First-principles data

Co(CH₂CHCH₂)(CO)₃* → Co(CH₂CHCH)(CO)₃* + H* on Co/Si-terminated CoSi(100) with 2.6 preadsorbed CH₂CHCH₂ per nm² (supercell area of 1.56 nm²) was studied in harmonic transition-state theory on rev-vdW-DF2 (remark: this method missed its lab check on clean surfaces' barriers; any barrier to entering the layer is left out; may be too fast, as any rise to the separated fragments isn't counted), where its log10 of the unblocked reaction probability per gas-surface encounter at 300 °C (no blocking by the layer) equals 0.0.

Within harmonic transition-state theory on r²SCAN+rVV10//rev-vdW-DF2, transfer of H from adsorbed Mo(N(CH₃)₂)4 to the surface, giving Mo(CH₃NCH₂)(N(CH₃)₂)3* and H*, on Mo(321) carrying 6.6 CO per nm² (supercell area of 1.67 nm²) (remark: the same calculation in rev-vdW-DF2 missed its lab check on clean surfaces' barriers; may be too fast, as any rise to the separated fragments isn't counted) is found to have a log10 of the unblocked reaction probability per gas-surface encounter at 300 °C (no blocking by the layer) of 0.0.

the reaction Ru(CH3)Cp(CO)2* → Ru(cyclo[CCHCHCHCH])(CH3)(CO)2* + H* on Ru(0001) precovered with 1.9 (Cp) per nm² (supercell area of 1.59 nm²) was studied in harmonic transition-state theory on RPBE//rev-vdW-DF2 (remark: may be too fast, as any rise to the separated fragments isn't counted), where its log10 of the unblocked reaction probability per gas-surface encounter at 300 °C (no blocking by the layer) equals -11.8.

the reaction Rh(cod)(Cp)* → Rh(cyclo[CCH2CH2CHCHCH2CH2CH])(Cp)* + H* on Rh(211) precovered with 7.9 NH per nm² (1.78 nm² cell, cod: 1,5-cyclooctadiene) was studied in harmonic transition-state theory on RPBE//rev-vdW-DF2 (remark: may be too fast, as any rise to the separated fragments isn't counted), where its log10 of the unblocked reaction probability per gas-surface encounter at 300 °C (no blocking by the layer) equals -25.9.

dissociation of adsorbed SiH₂Cl₂ into SiH₂Cl* and Cl* on the Ru/Si-terminated (110) surface of CsCl-type RuSi at an extra Si precoverage of 14.4 nm⁻² (supercell area of 0.97 nm²) was studied in harmonic transition-state theory on RPBE//rev-vdW-DF2, where its log10 of the probability of reaction per surface impingement from the gas at 300 °C equals -16.5.

the reaction RhCl(CO)2* → RhCl(CO)* + CO* on Si-terminated MnP-type RhSi(011) (axes b < a < c) precovered with 7.6 Cl per nm² (1.58 nm² cell) was studied in harmonic transition-state theory on RPBE//rev-vdW-DF2 (remark: the layer rearranges into a higher form than its reference, and a lower one may exist; any barrier to entering the layer is left out; may be too fast, as any rise to the separated fragments isn't counted), where its log10 of the unblocked reaction probability per gas-surface encounter at 300 °C (no blocking by the layer) equals -15.5.

Within harmonic transition-state theory on optB88-vdW//rev-vdW-DF2, the reaction Ir(MeCp)(chd)* → Ir(chd)* + (MeCp)* on Ir(211) precovered with 5.5 H per nm² (1.82 nm² cell, chd: 1,3-cyclohexadiene) (remark: the same calculation in rev-vdW-DF2 missed its lab check on clean surfaces' barriers; may be too fast, as any rise to the separated fragments isn't counted) is found to have a log10 of the unblocked reaction probability per gas-surface encounter at 300 °C (no blocking by the layer) of 0.0.

the Al(CH₃)₂Cl* → Al(CH₃)Cl* + CH₃* step on a mixed Al/Sc-terminated Al₃Sc(111) slab carrying 4.3 co-adsorbed N(CH₃)₂ per nm² (supercell area of 1.16 nm²) was studied in harmonic transition-state theory on optB88-vdW//rev-vdW-DF2 (remark: the same calculation in rev-vdW-DF2 missed its lab check on clean surfaces' barriers; the saddle has no imaginary mode on a rigid slab; the layer rearranges into a higher form than its reference, and a lower one may exist; may be too fast, as any rise to the separated fragments isn't counted), where its log10 of the unblocked reaction probability per gas-surface encounter at 300 °C (no blocking by the layer) equals -15.6.

Within harmonic transition-state theory on RPBE//rev-vdW-DF2, the reaction SiH3Cl* → SiH3* + Cl* on Si-terminated TaSi2(10-12) precovered with 9.2 Cl per nm² (1.53 nm² cell) (remark: the layer has a lower arrangement that the search missed; the barrier may be too high, as the path starts above the reactants' lowest state; the surface itself rearranges; counts from the reactant's rearranged layer; the top may be too high, as its layer is in a higher form than the reactant's; may include a further rebuilding of the surface; the layer is metastable) is found to have a log10 of the unblocked reaction probability per gas-surface encounter at 300 °C (no blocking by the layer) of -41.4.

the reaction SiH3Cl* → SiH3* + Cl* on Si-terminated tetragonal MoSi2(112) precovered with 5.6 I per nm² (1.24 nm² cell) was studied in harmonic transition-state theory on RPBE//rev-vdW-DF2 (remark: the barrier may be too high, as the path starts above the reactants' lowest state; the surface itself rearranges; the layer rearranges into a higher form than its reference, and a lower one may exist; the search may have missed a lower arrangement of the layer), where its log10 of the unblocked reaction probability per gas-surface encounter at 300 °C (no blocking by the layer) equals -27.5.

Within harmonic transition-state theory on rev-vdW-DF2, the reaction Si3H8* → SiH3SiHSiH3* + H* on Si-terminated PtSi(011) (axes b < a < c) precovered with 5.1 F per nm² (1.58 nm² cell) (remark: this method missed its lab check on clean surfaces' barriers; any barrier to entering the layer is left out) is found to have a log10 of the unblocked reaction probability per gas-surface encounter at 300 °C (no blocking by the layer) of -3.9.

Within harmonic transition-state theory on RPBE//rev-vdW-DF2, the reaction SiH4* → SiH3* + H* on Ni-terminated δ-Ni2Si(100) (axes b < a < c) precovered with 1.9 (EtCp) per nm² (supercell area of 1.57 nm²) (remark: any barrier to entering the layer is left out) is found to have a log10 of the unblocked reaction probability per gas-surface encounter at 300 °C (no blocking by the layer) of -1.9.

SiH₄* → SiH₃* + H* on W-precovered, Si-terminated tetragonal WSi₂(112) (18.5 W/nm²) (supercell area of 1.24 nm²) was studied in harmonic transition-state theory on optB88-vdW//rev-vdW-DF2 (remark: the same calculation in rev-vdW-DF2 missed its lab check on clean surfaces' barriers; the surface itself rearranges; the layer rearranges into a higher form than its reference, and a lower one may exist; the layer is metastable; only an estimate, as no saddle converged), where its log10 of the probability of reaction per surface impingement from the gas at 300 °C equals 0.0.

Within harmonic transition-state theory on r²SCAN+rVV10//rev-vdW-DF2, adsorbed HI splitting into H* and I* on the Ni/Si-terminated NiSi (111) facet precovered with 6.0 I per nm² (supercell area of 1.16 nm²) (remark: the same calculation in rev-vdW-DF2 missed its lab check on clean surfaces' barriers) is found to have a log10 of the unblocked reaction probability per gas-surface encounter at 300 °C (no blocking by the layer) of -5.8.

Within harmonic transition-state theory on optB88-vdW//rev-vdW-DF2, the reaction Ni(tmeda)Cl2* → Ni(CH3N(CH2)CH2CH2N(CH3)CH3)Cl2* + H* on Al/Ni-terminated NiAl(110) precovered with 7.3 CH3 per nm² (1.64 nm² cell, tmeda: tetramethylethylenediamine) (remark: the same calculation in rev-vdW-DF2 missed its lab check on clean surfaces' barriers; any barrier to entering the layer is left out; may be too fast, as any rise to the separated fragments isn't counted; further bonds break past the saddle) is found to have a log10 of the unblocked reaction probability per gas-surface encounter at 300 °C (no blocking by the layer) of -3.3.